Calculated properties

With PBEsol, we obtain for Rb2AcYTe4 in P2/m a lowest zone-centre optic mode frequency (negative when imaginary) of 41.37 1/cm, an average ε∞ of 6.294 and a mean long-wavelength refractive index of 2.509.
Calculations on TiNiZnIn in F-43m with SCAN yield a computed bandgap of 0.0 eV.
With PET-OMat-S (machine-learned potential), we obtain for CaMg2Cd2 in I4/mmm (remark: doubtful: the cell is unstable against strain in DFT) a C11 of 27.29 GPa, a C12 of 41.89 GPa, a C13 of 25.32 GPa, a C33 of 64.44 GPa and a C44 of 17.85 GPa.
Calculations on Ba4Ag3AuAs2P2 in Imm2 with PET-OMat-S (machine-learned potential) yield a V/N of 28 Å^3/atom.
Calculations on InAl3P3Sb in Pmm2 (biaxially strained by +3% in the (001) plane, cell otherwise fixed) with r2SCAN+rVV10 yield an energy relative to the unstrained structure of 21.30 meV atom⁻¹ and a mean biaxial stress (tension positive) of 4.541 GPa.
With PET-MAD-S 1.6 (machine-learned potential), we obtain for Pb2MgSnTe4 in R3m a lowest zone-centre optic mode frequency (negative when imaginary) of 38.64 1/cm.
Calculations on Pb2Si3C4Ge in I-4m2 with MACE-MPA-0 (machine-learned potential) (remark: doubtful: it relaxed to a cell whose proportions differ from the given one's by over 8%) yield a V/N of 16 Å^3/atom.
With PET-OMat-S (machine-learned potential), we obtain for Mg5CdTe3Se3 in Pmm2 a bulk elastic modulus of 52 GPa.
Calculations on Pb4Se2STe in Cmmm with HSE06 yield a S–neighbour distance averaged over the 6 closest atoms of 3.001 Å.
With PBEsol, we obtain for Zr6Al2P in P-62m (remark: without LO-TO splitting) a highest Γ-point phonon frequency of 371 1/cm.
With r2SCAN, we obtain for chalcopyrite LiInTe2 in I-42d (+0.8% biaxial strain in the (110) plane) an a-axis lattice constant of 6.497 Å, a cell length c of 12.78 Å, a crystallographic density Dx of 4.643 g/cm³, a mean nearest-neighbour distance of 2.785 Å, a shortest In–X distance (X in the first shell) of 2.812 Å and a maximum first-shell bond length around indium of 2.816 Å. Experimentally, unstrained LiInTe2 (tetragonal, I-42d) has a = 6.419, c = 12.486 Å and a density of 4.87 g/cm³.
Calculations on Cu2In2SeSTe2 in C2 with PET-MAD-S 1.6+D3(BJ) (machine-learned potential) yield a Debye temperature from elastic wave velocities of 211.3 K.